{"formula": "nickel diselenide (NiSe2)", "case": "Br-on-Se substitution in a sheet, 5.56% Br", "xc": "MS1", "E_vac − E_VBM [eV]": 5.24}
{"formula": "antifluorite dirubidium oxide", "case": "(110)-oriented surface, 14.2 Å film", "xc": "HISS", "E_vac − E_VBM [eV]": 3.05}
{"formula": "GaInPSb", "sg": "Pmm2", "case": "(100)-oriented surface, 18.9 Å film", "xc": "HSE06", "E_vac − E_VBM [eV]": 4.80}
{"formula": "CdCl2-type cobalt dichloride", "case": "atomically thin sheet, 2 layers", "xc": "rev-vdW-DF2", "E_vac − E_VBM [eV]": 6.39}
{"formula": "Rb2MgZn2Se4", "sg": "C2/m", "case": "(010) surface, 8.0 Å film", "xc": "PBEsol", "E_vac − E_VBM [eV]": 4.36}
{"formula": "GaAl2P2As", "sg": "Imm2", "case": "(010)-oriented surface, 7.8 Å film", "xc": "LDA", "E_vac − E_VBM [eV]": 5.62}
{"formula": "BaKSb", "sg": "F-43m", "case": "(110)-oriented surface, 11.5 Å film", "xc": "HSE06", "E_vac − E_VBM [eV]": 3.31}
{"formula": "Bi3LiO4At2", "sg": "Amm2", "case": "(110)-oriented surface, 4.0 Å film", "xc": "r²SCAN", "E_vac − E_VBM [eV]": 5.24}
{"formula": "cadmium(II) telluride (CdTe)", "sg": "Pnma", "case": "(010)-oriented surface, 9.5 Å film", "xc": "sX-LDA", "E_vac − E_VBM [eV]": 5.70, "observed": "CdTe (phase not stated): ionisation energy = 5.78 eV (photothreshold)"}
{"formula": "Sn2TeS6", "sg": "P-31m", "case": "atomically thin sheet, 2 layers", "xc": "LDA", "E_vac − E_VBM [eV]": 6.20}
{"formula": "Sr3Ga2O6", "sg": "I4/mmm", "case": "(101) surface, 7.6 Å film", "xc": "r²SCAN", "E_vac − E_VBM [eV]": 5.11}
{"formula": "CrLiBr4", "sg": "P2/m", "case": "atomically thin sheet, 3 layers", "xc": "TASK", "E_vac − E_VBM [eV]": 6.82}